formula  system  method  remark  initial-state contribution to the Ga 1s binding energy shift from the average over Ga atoms in the defect-free film [eV]  initial-state contribution to the Ga 1s binding energy shift, referenced to the same atom with no defect present [eV]
low-density amorphous InGaZnO₄ (4.75 g/cm³)  Ga atom (bonded to 4 O; 3.08 Å from the defect) at an O vacancy (charge +2; the missing O was bonded to 2 In, 1 Ga and 1 Zn; nearest metals Ga at 2.1 Å, In at 2.2 Å, In at 2.7 Å, Zn at 2.9 Å and Ga at 3.1 Å)  r2SCAN meta-GGA  not checked against measurements; a learned potential made the glass; includes a lasting rearrangement of the glass; without the cell's charged background, about 0.2 eV higher per unit of positive charge; with the core hole its sign may differ  0.02  0.46